With HSE06, we obtain for indium antimonate (InSbO<sub>4</sub>) (space group Cmcm, no. 63) a calculated density of 5.658 g/cc, a mean nearest-neighbour distance of 1.902 Å, a cell length a of 5.845 Å, a cell length b of 8.819 Å, a unit-cell parameter c of 6.845 Å and an average distance from the Sb site to its 4 nearest neighbors of 1.873 Å. Experimentally, InSbO4 (tetragonal, P42/mnm) has a density of 6.89 g/cm³ (calculated from lattice parameters).

Calculations on SrIrCuZn (space group R3m, no. 160) (-0.5% uniaxial strain along [1-100]) with PET-MAD-S 1.6 (machine-learned potential) (remark: without LO-TO splitting) yield a highest phonon wavenumber at q = 0 (without LO–TO splitting) of 240 cm^-1.

With r2SCAN, we obtain for ZnHgC<sub>4</sub>N<sub>4</sub>Se<sub>3</sub>S (space group P1, no. 1) (remark: doubtful) a reciprocal of the direction-averaged inverse hole effective mass of 2.847 m_0.

Calculations on Cu<sub>2</sub>CdGeSe<sub>2</sub>S<sub>2</sub> (space group P1, no. 1) with vdW-DF-C09 (remark: doubtful: the gap is so narrow that the bands may be crossed or inverted) yield a computed band-gap energy of 0.10 eV.

Calculations on Na<sub>7</sub>LiTe<sub>4</sub> (space group P-43m, no. 215) with PBEsol yield a volume per atom of 30.7 Å³/atom.

With evGW@r²SCAN, we obtain for BaSrScNbO<sub>6</sub> (space group Cm, no. 8) a computed band-gap energy of 5.31 eV.

With SCAN, we obtain for K2HfRuO6 (space group Fm-3m) (on the lattice of K2NbRuO6) a computed band-gap energy of 0.00 eV.

Calculations on C<sub>2</sub>ClNO (space group P-1, no. 2) with HSE06+D3(BJ) yield a volume per atom of 18.3 Å³/atom.

With r2SCAN, we obtain for Na2TaBiO6 (space group R3) (+1.6% biaxial strain in the (0001) plane, other dimensions held) a mean nearest-neighbour distance of 2.081 Å, a min. Bi–1NN distance of 2.103 Å and a maximum first-shell bond length around bismuth of 2.107 Å.

Calculations on FeGa<sub>2</sub>Te<sub>4</sub> (space group P-42m, no. 111) with HISS (remark: not the ground state) yield a largest local spin magnetic moment μ<sub>spin</sub> of 3.670 μ_B.

With vdW-DF3-opt1, we obtain for PdPtNi<sub>2</sub>Te<sub>8</sub> (space group C2/m, no. 12) a computed band-gap energy of 0.00 eV.

With r2SCAN, we obtain for Pb<sub>3</sub>Ge<sub>5</sub> (space group Amm2, no. 38) (+2.25% biaxial strain in the (010) plane) a cell length a of 4.458 Å, a cell length b of 8.411 Å, a unit-cell parameter c of 12.87 Å, a calculated density of 6.776 g/cc, a mean nearest-neighbour distance of 2.615 Å and a min. Pb–1NN distance of 2.716 Å.

With MACE-MPA-0 (machine-learned potential), we obtain for MgCdZnO<sub>3</sub> (space group P-3m1, no. 164) (-3% uniaxial strain along [0001]) an E<sub>strain</sub> of 6.443 meV atom⁻¹ and a uniaxial stress (tension positive) of -6.059 GPa.

Calculations on SrSn<sub>2</sub>Te<sub>3</sub> (space group P-3m1, no. 164) with BLYP yield a volume per atom of 37.4 Å³/atom.

With r2SCAN, we obtain for CuInSiS<sub>4</sub> (space group I-4, no. 82) (+0.5% biaxial strain in the (001) plane) an E<sub>strain</sub> of 0.147 meV atom⁻¹ and an average in-plane normal stress (+ tensile, − compressive) of 0.216 GPa.

With PBEsol, we obtain for La2Mn4Al3GaC2 (space group I4mm) a volume per atom of 14.6 Å³/atom.